DFT results

* wurtzite Al0.75Sc0.25N with Mg on 6.25% of the cation sites and compensating vacancies on 2.08% of the N sites, stress-free, one quasi-random Al33Sc12Mg3N47 cell, uniform polarization reversal through the layered hexagonal structure: GGA-PBEsol (remark: the same calculation in r2SCAN+rVV10 missed its lab check; real films switch at far lower fields) intrinsic Ec from the steepest slope of the path (forward) 11.7 MV/cm, theoretical intrinsic coercivity from the steepest slope of the polarization-reversal path, backward 9.1 MV/cm
* gaseous HfH(NMe2)2⁺, cation of: bis(dimethylamido)hydridohafnium: ωB97M-V//ωB97X-D3(BJ) ground-state 2S + 1 value 1
* Cu [Fm-3m], P_Cu–S_Cu defect pair, 108 atoms in the defect-free supercell: r²SCAN (remark: not checked against measurements; the two sharing one site, which wasn't tried, may be lower; only an order of magnitude, with no vibrational entropy) log₁₀ K_pair at 100 °C (dilute-limit equilibrium ratio of pair concentration to the product of isolated-solute concentrations, all per host atom) 3.0, log₁₀ K_pair at 400 °C (dilute-limit equilibrium ratio of pair concentration to the product of isolated-solute concentrations, all per host atom) 2.2
* amorphous InGaZnO4 with a low mass density of 5.53 g cm⁻³, O atom (bonded to 3 In; 2.77 Å from the defect) at an O vacancy holding one H (charge +1; as H on metal; the missing O was bonded to 3 In and 1 Ga; nearest metals Ga at 1.9 Å, In at 2.5 Å, In at 2.5 Å, In at 2.6 Å and Ga at 3.3 Å): HSE06 on r2SCAN geometries (remark: such values missed their lab check; a learned potential made the glass) NQCC C_Q for ¹⁷O 3.87 MHz
* reaction MoO(acac)2(OH)* + H* → MoO(acac)2* + H2O* on Mo(110), acac: acetylacetonate: harmonic transition-state theory on optB88-vdW//rev-vdW-DF2 (remark: the same calculation in rev-vdW-DF2 missed its lab check on barriers; only an estimate, as no saddle converged) log10 of the forward rate coefficient in s⁻¹ per surface site at 200 °C, for unit coverages of the reactants -0.1, log10 of the forward rate coefficient in s⁻¹ per surface site at 300 °C, for unit coverages of the reactants 2.3, log10 of the forward rate coefficient in s⁻¹ per surface site at 400 °C, for unit coverages of the reactants 4.0, log10 kb (s⁻¹ per site, unit coverages) at 300 °C 8.2
* alpha-quartz SiO2 [P3_221], tin atom occupying a silicon lattice site complexed with a carbon atom occupying an oxygen lattice site, charge +1, spin 1/2, about C1 symmetry, nucleus: O with 1 C at 1.36 Å and 1 Si at 1.68 Å, 1.36 Å from the atom with the most spin: r2SCAN on HSE06 geometries (remark: this charge is never the stable one) eQV_zz/h at the ¹⁷O nucleus -9.84 MHz, spin density integrated over the atom's Voronoi cell 0.099 electrons
* a (100) superlattice of rutile TiO2 and ZrO2, 2 and 2 cation planes in turn, stress-free, space group Pc: DD-PBE0 on r2SCAN+rVV10 geometries (remark: not checked against measurements) calculated electronic band gap 3.92 eV
* adsorbed Ti(C6H6) on the Al-terminated γ-TiAl(110) surface: rev-vdW-DF2 (remark: this method missed its lab check) energy of formation from Ti(s), CH4(g) and H2(g) 4.50 eV
* Ru(tmm)(CO)3 adsorbed on Ru(0001) precovered with 10.1 H per nm², 1.59 nm² cell, tmm: trimethylenemethane: rev-vdW-DF2 (remark: an adsorbed state may be short-lived; the search may have missed a lower arrangement of the layer) net atoms-in-molecules (AIM) charge of the adsorbate -0.60 e, adsorption-induced work function change -0.25 eV, highest harmonic wavenumber of the adsorbate 3117 cm-1
* O vacancy with added S near the interface of SiO2 on Si3N4, 0.2 Å into the a-Si3N4 from interface 1: r²SCAN (remark: one site in one model; the carrier is trapped on other atoms nearby; not checked against measurements) S binding energy with EF at the conduction band edge of a-Si3N4 (free-atom reference, positive = bound) 3.55 eV
* hexagonal La2O3 [P-3m1], boron at an interstitial site: DD-RSH-CAM nearest-neighbor B-O distance (charge state +3) 1.36 Å, nearest-neighbor B-O distance (charge state -1) 1.36 Å, nearest-neighbor B-O distance (charge state -3) 1.41 Å
* SiHBr adsorbed on Si-terminated TiSi(210) (axes b < c < a): rev-vdW-DF2 net atoms-in-molecules (AIM) charge of the adsorbate -0.63 e, work-function difference between the surface with and without the adsorbate, one adsorbate per 0.97 nm² 0.16 eV, highest harmonic wavenumber of the adsorbate 1639 cm-1
* surface reaction Al(CH3)2(ads) + RhCl(CO)2(ads) → Al(CH3)2Cl(ads) + Rh(CO)2(ads) on Al/Rh-terminated RhAl(110): RPBE//rev-vdW-DF2 energy barrier measured from the isolated adsorbed reactants 0.13 eV
* [TaOF5]²⁻ in aqueous solution, octahedral, S = 0: ωB97M-V/SMD//B3LYP-D4 with no outer waters lowest Ta–F Wiberg bond index 0.43, highest Wiberg bond index (WBI) between Ta and F 0.60, tantalum–oxo Wiberg bond order (WBO) 1.55
* Si(110), with one H on each top Si atom, after replacing 4.8 H per nm² by Cl, 1.25 nm² cell: HSE06//r2SCAN+rVV10 (remark: r2SCAN+rVV10 missed its lab check on level shifts) change in the vacuum level from the unmodified surface, with potentials aligned deep in the slab 0.86 eV
* wurtzite GaN with 4.17% B on the cation sublattice, (0001) growth plane, -1% biaxial strain, one quasi-random Ga46B2N48 simulation cell, free of domain walls: r2SCAN+rVV10 (remark: this method missed its lab check) piezoelectric strain coefficient d33,f of a clamped thin film, normal to the film plane 1.42 pm/V